Computed values

Pd₃Lu₃Ge₂Si (space group P6̄2m)
functional: PBE
crystallographic density D_x: 10.22 g/cm3
ΔE vs. competing phases: 7 meV/atom
cohesive energy (E_coh): 4.90 eV per atom
D(E_F): 0.54 per eV per atom

CaBa₂As₂ (space group Ibam)
functional: PBE
crystallographic density D_x: 4.27 g/cm3
cohesive energy (E_coh): 3.45 eV per atom

ThSiF₈ (space group Amm2)
functional: r2SCAN+rVV10
crystallographic density D_x: 4.80 g/cm3
cohesive energy (E_coh): 5.69 eV per atom

SnNb₂Ti₂ (space group R3̄m)
functional: r2SCAN
crystallographic density D_x: 7.31 g/cm3
cohesive energy (E_coh): 5.27 eV per atom
D(E_F): 0.67 per eV per atom